Calculations on the vacancy–Ge complex (Vac_{N}–Ge_{Si}) in beta-Si₃N₄ (charge 0, spin 1/2, on the N site with 3 Si at a mean 1.73 Å, about Cs symmetry, nucleus: N with 3 Si at 1.74 to 1.75 Å, 1.74 Å from the atom with the most spin) with PBEsol on HSE06 geometries yield a ¹⁴N Fermi contact hyperfine constant of 13.1 MHz, a ¹⁴N anisotropic hyperfine constant b (A∥ = a + 2b) of 1.10 MHz, a quadrupolar coupling constant CQ for nitrogen-14 of -2.20 MHz and a net unpaired spin inside the atomic Voronoi polyhedron of 0.023 electrons.